DFT results

## NaTiSn(PO4)3 (R3c)
DFT (r2SCAN) results
nearest neighbours (P–O): 1.52 Å
nearest neighbours (Ti–O): 1.93 Å
nearest neighbours (Sn–O): 1.99 Å
nearest neighbours (Na–O): 2.43 Å